Ba2MnMoO6 (space group I4/mmm) by LDA (remark: not the ground state; doubtful: it includes the strain energy of another functional's geometry) → heat of formation -2.81 eV/atom
Ag2Cu2OS (space group Cmm2) by RPBE (remark: doubtful: it includes the strain energy of another functional's geometry) → heat of formation -0.16 eV/atom
ordered Al2Se1.5Te1.5 (space group P2/m) by r²SCAN+rVV10 (remark: doubtful: it includes the strain energy of another functional's geometry) → heat of formation -0.62 eV/atom
MgSnO2 (space group Imma) by PBE+D3(BJ) → heat of formation -1.83 eV/atom